{"compound": "COF2 adsorbed on α-cristobalite SiO2(101) with 4.9 single silanols per nm²", "system": "coverage 0.61 per nm², intact", "method": "r²SCAN+rVV10", "remark": "at best metastable, as a reacted form is lower in r2SCAN+rVV10", "shortest O-H···O hydrogen bond length, from surface H to acceptor O [Å]": 1.96, "largest C-F bond length change, adsorbed minus free molecule [Å]": -0.014, "largest C-O bond length change, adsorbed minus free molecule [Å]": 0.012}
{"compound": "aniline adsorbed on β-Si3N4(0001) with 6.0 OH and 6.0 NH per nm²", "system": "coverage 0.67 per nm², intact", "method": "r²SCAN+rVV10", "remark": "the surface is metastable, as it has a lower form", "shortest N-H···O hydrogen bond length, from adsorbate H to acceptor O [Å]": 2.04, "largest C-N bond length change, adsorbed minus free molecule [Å]": -0.017}
{"compound": "tBuNH2 adsorbed on hydroxylated α-Al2O3(0001), with 15.3 bridging OH per nm²", "system": "adsorbed as the whole molecule, 0.73 per square nanometre", "method": "r²SCAN+rVV10", "shortest N-H···O hydrogen bond length, from adsorbate H to acceptor O [Å]": 1.97}
{"compound": "SiMe3(NHSiMe3) adsorbed on Si(100)-(2×1), with one NH2 and one H on each dimer, and every NH2 on the same side of the row", "system": "adsorbed as the whole molecule, 0.85 per square nanometre", "method": "r²SCAN+rVV10", "shortest N-H···N hydrogen bond length, from surface H to acceptor N [Å]": 2.15, "largest N-H bond length change, adsorbed minus free molecule [Å]": 0.011}